phonons at Γ and the response to a field (r2SCAN+rVV10) predicts that CdGe6Te7 (space group R3m) has an effective polar phonon energy of 16 meV.
phonons at Γ and the response to a field (r2SCAN) gives Na6LaSb3 (sodium lanthanum antimonide) (space group Immm) an effective polar phonon energy of 13 meV.
phonons at Γ and the response to a field (r2SCAN+rVV10) predicts that CaPbSnTe3 (space group Imm2) (temperature: 600, bands: hse06, carriers: holes, doping: 19) has an effective polar phonon energy of 15 meV.
phonons at Γ and the response to a field (r2SCAN) gives CaBiTe4 (calcium bismuth telluride) (space group P-3m1) (temperature: 600, bands: hse06, carriers: holes, doping: 19) an effective polar phonon energy of 16 meV.
phonons at Γ and the response to a field (r2SCAN+rVV10) predicts that PbBiTe4 (lead bismuth telluride) (space group R-3m) (temperature: 600, bands: hse06, carriers: holes, doping: 19) has an effective polar phonon energy of 15 meV.
r²SCAN predicts that La3Cu3BiSb3 (lanthanum copper bismuth antimonide) (space group R3c) (temperature: 900, carriers: holes, doping: 19) has an effective polar phonon energy of 16 meV and an input longitudinal modulus for the AMSET calculation of 136 GPa.
r²SCAN predicts that pseudobrookite Sc2TiO5 (temperature: 300, carriers: holes, doping: 19) has an effective polar phonon energy of 78 meV and an input longitudinal modulus for the AMSET calculation of 269 GPa.